First-principles data

Q: What does rev-vdW-DF2 give for an ordered monolayer of the thiol C12H26S (R-SH → RS* + H*, R = dodecyl, H* on a surface anion) on bare monoclinic HfO2(001) (3.79 molecules per nm², 1 per cell) (remark: this kind of calculation missed its lab check)?
A: The z_max(molecules) − z_max(uncoated surface), excluding H atoms is 11.3 Å.

Q: What does rev-vdW-DF2 give for an ordered monolayer of the amine C10H6F17N (R-NH2 → RNH2*, R = 1H,1H,2H,2H-perfluorodecyl) on clean Mo(110) (3.58 molecules/nm², 1 per cell) (remark: this kind of calculation missed its lab check)?
A: The z_max(molecules) − z_max(uncoated surface), excluding H atoms is 14.4 Å.

Task: estimate the rev-vdW-DF2 result for an ordered monolayer of the thiol C2H6S (R-SH → RS* + H*, R = ethyl, H* on a surface anion) on adsorbate-free anatase TiO2(101) (2.58 molecules/nm², 1 per cell) (remark: this kind of calculation missed its lab check; protons moved, so the layer isn't quite the equation's product).
Answer: z_max(molecules) − z_max(uncoated surface), excluding H atoms 2.8 Å

Q: What does rev-vdW-DF2 give for an ordered monolayer of the amine C4H11N (R-NH2 → RNH2*, R = butyl) on alpha-phase Al2O3 with a clean exposed (0001) plane (3.41 molecules/nm², 2 per cell) (remark: this kind of calculation missed its lab check)?
A: The z_max(molecules) − z_max(uncoated surface), excluding H atoms is 4.4 Å.

Q: What does rev-vdW-DF2 give for an ordered monolayer of the phosphonic acid C18H39O3P (R-PO(OH)2 → RPO3H* + ½ H2, R = octadecyl) on clean Cu(111) (4.55 molecules/nm², 1 per cell) (remark: this kind of calculation missed its lab check)?
A: The z_max(molecules) − z_max(uncoated surface), excluding H atoms is 20.9 Å.

Q: What does rev-vdW-DF2 give for an ordered monolayer of the phosphonic acid C8H19O3P (R-PO(OH)2 → RPO3* + H2, R = octyl) on bare W(110) (4.72 molecules per nm², 1 per cell) (remark: this kind of calculation missed its lab check)?
A: The z_max(molecules) − z_max(uncoated surface), excluding H atoms is 11.5 Å.